gaseous InMeF(dmp)⁺, doublet, cation of: (3-dimethylaminopropyl)fluoro(methyl)indium by ωB97X-D3(BJ) → shortest In–C bond length (central atom to ligand) 2.103 Å, longest In(center)–C(ligand) distance 2.515 Å, In–F distance 1.942 Å, In–N distance 2.233 Å, bond angle ∠(C–In–C) 112 °, smallest C–In–F bond angle 90 °
an extra La atom in amorphous ZrO2, charge +3, Fermi level at mid-gap, mean over cells' lowest sites by DD-PBE0 on r2SCAN geometries (remark: not checked against measurements; a learned potential made the glass; this method may prefer other sites) → formation energy with μ_La set to the energy of an isolated La atom -10.34 eV
amorphous In-Ga-Zn oxide (In:Ga:Zn = 1:3:6), Zn atom (neighbours O at 1.95, 1.97, 1.99 and 2.05 Å; nearest metal Zn at 3.03 Å; 4.53 Å from the defect) at an O vacancy (charge +1; the missing O was bonded to 2 Ga and 2 Zn; nearest metals Ga at 1.8 Å, Zn at 1.9 Å, Ga at 2.4 Å, Zn at 2.4 Å and Ga at 3.5 Å) by HSE06 on r2SCAN geometries (remark: not checked against measurements; a learned potential made the glass; the isotropic part lacks core polarization; this form is never the stable one in HSE06) → isotropic value of the ⁶⁷Zn hyperfine A tensor 6.9 MHz, principal ⁶⁷Zn HFCC (smallest in magnitude) 6.3 MHz, principal ⁶⁷Zn hyperfine coupling constant of intermediate magnitude 6.6 MHz, largest-magnitude principal value of the ⁶⁷Zn hyperfine tensor 7.7 MHz
amorphous oxide of In and Ga in the atomic ratio 3:1, O atom (bonded to 2 In and 1 Ga at 1.93 to 2.14 Å), pristine, quenched model 4 by LAK on r2SCAN geometries (remark: such values missed their lab check; a learned potential made the glass) → ¹⁷O quadrupolar coupling constant C_Q 5.38 MHz